compound & symmetry & system & theory & remark & result \\
\hline
aluminum nitride & - & Y$_\text{Al}$-V$_\text{Al}$ complex, lowest-energy state along the hop path & HSE06 hybrid DFT & a rival form or path lies close; not checked against measurements & minimum eigenvalue of the elastic dipole tensor P(q = -3), electron chemical potential at the VBM (positive for a defect that expands the host) -10.7 eV; elastic dipole P$_{mid}$ (intermediate eigenvalue, positive for outward expansion of the crystal), charge -3, E$_{F}$ = VBM 41.9 eV; P$_{max}$(q = -3, E$_{F}$ = E$_{VBM}$), largest eigenvalue of the elastic dipole tensor (positive = expansion) 43.7 eV \\
alpha-aluminum oxide & R$\bar{3}$c & F$_\text{i}$ defect, lowest-energy state along the hop path & r2SCAN meta-GGA & a rival form or path lies close; not checked against measurements & minimum eigenvalue of the elastic dipole tensor P(q = +1), electron chemical potential at the VBM (positive for a defect that expands the host) 14.0 eV; elastic dipole P$_{mid}$ (intermediate eigenvalue, positive for outward expansion of the crystal), charge +1, E$_{F}$ = VBM 21.0 eV; P$_{max}$(q = +1, E$_{F}$ = E$_{VBM}$), largest eigenvalue of the elastic dipole tensor (positive = expansion) 23.4 eV \\